DFT results

Task: estimate the ωB97M-V/SMD//B3LYP-D4 result for the aqueous reaction Si(NH2)3-NHSi(NH2)3 + HF + H3O⁺ (Si–N cleavage, silicon nitride cluster model) (with 3 extra water molecules treated explicitly, 1 mol L⁻¹ preassembled etchant, via an associative pathway) (remark: this method missed its lab check).
Answer: ΔE(IM3, adduct) relative to separated reactants -193.6 kJ/mol, electronic energy of the fourth transition state (hydrogen transfer) relative to the isolated reactants -188.8 kJ/mol, electronic energy of the adduct formed as the fourth intermediate, taking the reactants at infinite separation as zero -226.1 kJ/mol, electronic energy of the fifth transition state relative to the separated reactants (H transfer) -213.0 kJ/mol, relative electronic energy of adduct IM5 (separated reactants as zero) -264.2 kJ/mol and electronic energy of the sixth transition state relative to the separated reactants (H transfer) -222.1 kJ/mol

Task: estimate the ωB97M-V/SMD//B3LYP-D4 result for Si–N bond cleavage in Si(NH2)3-N(CH3)SiH3 (a cluster model of SiCN) by H3PO4 in aqueous solution (associative pathway, 3 additional explicit waters, etchant concentration 1 mol/L) (remark: this method missed its lab check).
Answer: ΔE(IM3, adduct) relative to separated reactants -147.4 kJ/mol, relative electronic energy of TS4 (Si–N bond breaking, separated reactants set to zero) -110.6 kJ/mol and electronic energy ΔE of the product complex referenced to the free reactants -129.2 kJ/mol

Q: What does ωB97M-V/SMD//B3LYP-D4 give for the aqueous cleavage of the Si-F bond of Si(OSiH3)3-F (a cluster model of fluorinated SiO2) by water (3 further explicit waters, in pure water, associative path) (remark: this method missed its lab check)?
A: The ΔE(IM3, adduct) relative to separated reactants is -11.0 kJ/mol, the electronic energy of the fourth transition state relative to the separated reactants (Si-F breaks and 2 H transfers) is 5.8 kJ/mol and the electronic energy ΔE of the product complex referenced to the free reactants is -15.2 kJ/mol.

Q: What does ωB97M-V/SMD//B3LYP-D4 give for Si-Ge bond breaking by HF2⁻(aq) in SiGe modeled as a SiF3-GeH3 cluster (associative pathway, 3 additional explicit waters, etchant concentration 1 mol/L) (remark: this method missed its lab check)?
A: The electronic energy of the third intermediate relative to the separated reactants (with the bond broken and a new group on the center) is -62.6 kJ/mol and the electronic energy of the fourth transition state relative to the separated reactants (2 H transfers) is -54.1 kJ/mol.

Task: estimate the ωB97M-V/SMD//B3LYP-D4 result for the aqueous cleavage of the Si-N bond of Si(NH2)2-NH in the ring Si(NH2)2NH(SiH2NH)2 (a cluster model of silicon nitride) by OH⁻ (3 further explicit waters, etchant at 1 mol/L, associative path) (remark: this method missed its lab check).
Answer: ΔE(IM3, adduct) relative to separated reactants -14.2 kJ/mol, electronic energy of the fourth transition state relative to the separated reactants (Si-N breaks and 2 H transfers) -7.1 kJ/mol and electronic energy ΔE of the product complex referenced to the free reactants -101.7 kJ/mol

Task: estimate the ωB97M-V/SMD//B3LYP-D4 result for Si–N bond rupture in the Si(NHSiH3)(OSiH3)(OH)-NHSiH3 cluster model of silicon oxynitride on acid hydrolysis by H3O⁺ in aqueous medium (associative pathway, 3 additional explicit waters, etchant concentration 1 mol/L) (remark: this method missed its lab check).
Answer: ΔE(IM3, adduct) relative to separated reactants -87.1 kJ/mol, relative electronic energy of TS4 (Si–N bond breaking, separated reactants set to zero) -56.1 kJ/mol and electronic energy ΔE of the product complex referenced to the free reactants -97.4 kJ/mol

Q: What does ωB97M-V/SMD//B3LYP-D4 give for the aqueous reaction Si(NH2)2NH(SiH2NH) (ring cluster model of silicon nitride) + H3O⁺ with acid hydrolysis of the Si–N bond at Si(NH2)2-NH (associative pathway, 3 additional explicit waters, etchant concentration 1 mol/L) (remark: this method missed its lab check)?
A: The ΔE(IM3, adduct) relative to separated reactants is -150.2 kJ/mol, the electronic energy of the fourth transition state relative to the separated reactants (2 H transfers) is -119.1 kJ/mol, the electronic energy of the adduct formed as the fourth intermediate, taking the reactants at infinite separation as zero is -182.0 kJ/mol, the electronic energy change from the separated reactants to the fifth transition state (silicon–nitrogen bond cleavage) is -176.3 kJ/mol and the electronic energy ΔE of the product complex referenced to the free reactants is -252.6 kJ/mol.

Task: estimate the ωB97M-V/SMD//B3LYP-D4 result for Si-N bond breaking by HF2⁻(aq) in SiCN modeled as a Si(NH2)3-N(CH3)SiH3 cluster (associative pathway, 3 additional explicit waters, etchant concentration 1 mol/L) (remark: this method missed its lab check).
Answer: ΔE(IM3, adduct) relative to separated reactants -76.5 kJ/mol, relative electronic energy of TS4 (Si–N bond breaking, separated reactants set to zero) -67.4 kJ/mol and electronic energy ΔE of the product complex referenced to the free reactants -93.0 kJ/mol

Q: What does ωB97M-V/SMD//B3LYP-D4 give for the aqueous cleavage of the Si-O bond of SiF3-OSiH3 (a cluster model of SiO2) by HF2⁻ (3 further explicit waters, etchant at 1 mol/L, associative path) (remark: this method missed its lab check)?
A: The ΔE(IM3, adduct) relative to separated reactants is -120.1 kJ/mol, the relative electronic energy of TS4 (Si–O bond breaking, separated reactants set to zero) is -89.0 kJ/mol and the electronic energy ΔE of the product complex referenced to the free reactants is -124.3 kJ/mol.

Q: What does ωB97M-V/SMD//B3LYP-D4 give for the wet-etch step in which aqueous F⁻ breaks the Si-N bond of the SiCN cluster model Si(OH)3-NHCH3 (associative pathway, 3 additional explicit waters, etchant concentration 1 mol/L) (remark: this method missed its lab check)?
A: The ΔE(IM3, adduct) relative to separated reactants is -69.4 kJ/mol, the relative electronic energy of TS4 (Si–N bond breaking, separated reactants set to zero) is -54.5 kJ/mol and the electronic energy ΔE of the product complex referenced to the free reactants is -82.2 kJ/mol.

Task: estimate the ωB97M-V/SMD//B3LYP-D4 result for Si–N bond cleavage by aqueous HF2⁻ in the silicon nitride cluster model Si(NHSiH3)F2-NHSiH3 (associative pathway, 3 additional explicit waters, etchant concentration 1 mol/L) (remark: this method missed its lab check).
Answer: ΔE(IM3, adduct) relative to separated reactants -113.7 kJ/mol, electronic energy of the adduct formed as the fourth intermediate, taking the reactants at infinite separation as zero -118.1 kJ/mol, relative electronic energy of TS4 (Si–N bond breaking, separated reactants set to zero) -93.7 kJ/mol and electronic energy ΔE of the product complex referenced to the free reactants -147.7 kJ/mol

Task: estimate the ωB97M-V/SMD//B3LYP-D4 result for the cleavage of the Si–N bond of the silicon nitride cluster model Si(NH2)3-NHSiH3 by HF in aqueous solution (associative pathway, 3 additional explicit waters, etchant concentration 1 mol/L) (remark: this method missed its lab check).
Answer: ΔE(IM3, adduct) relative to separated reactants -79.4 kJ/mol, relative electronic energy of TS4 (Si–N bond breaking, separated reactants set to zero) -69.7 kJ/mol and electronic energy ΔE of the product complex referenced to the free reactants -143.1 kJ/mol

Task: estimate the ωB97M-V/SMD//B3LYP-D4 result for the rupture of the Si–N linkage of Si(OH)3–NH2 (a molecular model of silicon nitride) on reaction with the F⁻ ion in water (associative pathway, 2 additional explicit waters, etchant concentration 1 mol/L) (remark: this method missed its lab check).
Answer: ΔE(IM3, adduct) relative to separated reactants -57.6 kJ/mol, relative electronic energy of TS4 (Si–N bond breaking, separated reactants set to zero) -49.2 kJ/mol and electronic energy ΔE of the product complex referenced to the free reactants -82.9 kJ/mol

Task: estimate the ωB97M-V/SMD//B3LYP-D4 result for the aqueous cleavage of the Si-N bond of Si(NH2)2(OH)-NHSiH3 (a cluster model of silicon nitride) by water (helped by F⁻) (3 further explicit waters, etchant at 1 mol/L, associative path) (remark: this method missed its lab check).
Answer: ΔE(IM3, adduct) relative to separated reactants -29.8 kJ/mol, electronic energy of the fourth transition state (hydrogen transfer) relative to the isolated reactants -24.0 kJ/mol, electronic energy of the adduct formed as the fourth intermediate, taking the reactants at infinite separation as zero -45.5 kJ/mol, electronic energy change from the separated reactants to the fifth transition state (silicon–nitrogen bond cleavage) -37.4 kJ/mol and electronic energy ΔE of the product complex referenced to the free reactants -76.9 kJ/mol

Task: estimate the ωB97M-V/SMD//B3LYP-D4 result for the silicon nitride wet-etch step in which H2O cleaves the Si-N bond of the model cluster Si(OH)2F-NHSiH3 in aqueous solution (associative route in pure H₂O, 3 explicit waters in addition to the reactants) (remark: this method missed its lab check).
Answer: ΔE(IM3, adduct) relative to separated reactants -62.6 kJ/mol, relative electronic energy of TS4 (Si–N bond breaking, separated reactants set to zero) -45.8 kJ/mol and electronic energy ΔE of the product complex referenced to the free reactants -68.8 kJ/mol

Q: What does ωB97M-V/SMD//B3LYP-D4 give for the aqueous cleavage of the Si-N bond of Si(NH2)(OH)2-NH2 (a cluster model of silicon nitride) by acid hydrolysis with H3O⁺ (3 further explicit waters, etchant at 1 mol/L, associative path) (remark: this method missed its lab check)?
A: The ΔE(IM3, adduct) relative to separated reactants is -160.8 kJ/mol, the relative electronic energy of TS4 (Si–N bond breaking, separated reactants set to zero) is -116.7 kJ/mol and the electronic energy ΔE of the product complex referenced to the free reactants is -180.8 kJ/mol.

Task: estimate the ωB97M-V/SMD//B3LYP-D4 result for Si-O bond breaking by H2PO4⁻(aq) in SiO2 modeled as a Si(OSiH3)F2-OSiH3 cluster (associative pathway, 3 additional explicit waters, etchant concentration 1 mol/L) (remark: this method missed its lab check).
Answer: ΔE(IM3, adduct) relative to separated reactants -41.0 kJ/mol, electronic energy of the fourth transition state (hydrogen transfer) relative to the isolated reactants -37.4 kJ/mol, electronic energy of the adduct formed as the fourth intermediate, taking the reactants at infinite separation as zero -42.1 kJ/mol, electronic energy change from the separated reactants to the fifth transition state (silicon–oxygen bond cleavage) -31.8 kJ/mol and electronic energy ΔE of the product complex referenced to the free reactants -56.0 kJ/mol

Q: What does ωB97M-V/SMD//B3LYP-D4 give for water attack on cluster-modeled GeO2 (Ge(OH)2F-OGe(OH)3) with Ge-O bond rupture in aqueous solution (associative route in pure H₂O, 3 explicit waters in addition to the reactants) (remark: this method missed its lab check)?
A: The ΔE(IM3, adduct) relative to separated reactants is -58.1 kJ/mol, the relative electronic energy of TS4 (Ge–O bond breaking, separated reactants set to zero) is -44.2 kJ/mol and the electronic energy ΔE of the product complex referenced to the free reactants is -54.1 kJ/mol.

Task: estimate the ωB97M-V/SMD//B3LYP-D4 result for the aqueous reaction Si(NHSiH3)(NH2)2-NH2 + HF + H3O⁺ (Si–N cleavage, silicon nitride cluster model) (with 3 extra water molecules treated explicitly, 1 mol L⁻¹ preassembled etchant, via an associative pathway) (remark: this method missed its lab check).
Answer: ΔE(IM3, adduct) relative to separated reactants -194.5 kJ/mol, electronic energy of the fourth transition state relative to the separated reactants (Si-F forms) -165.7 kJ/mol, electronic energy of the adduct formed as the fourth intermediate, taking the reactants at infinite separation as zero -249.1 kJ/mol, electronic energy change from the separated reactants to the fifth transition state (silicon–nitrogen bond cleavage) -206.5 kJ/mol and electronic energy ΔE of the product complex referenced to the free reactants -239.0 kJ/mol

Task: estimate the ωB97M-V/SMD//B3LYP-D4 result for the aqueous cleavage of the Si-N bond of Si(NH2)3-N(CH3)SiH3 (a cluster model of SiCN) by OH⁻ (3 further explicit waters, etchant at 1 mol/L, associative path) (remark: this method missed its lab check).
Answer: ΔE(IM3, adduct) relative to separated reactants -20.8 kJ/mol, electronic energy of the fourth transition state relative to the separated reactants (Si-N breaks and 2 H transfers) -4.4 kJ/mol and electronic energy ΔE of the product complex referenced to the free reactants -90.2 kJ/mol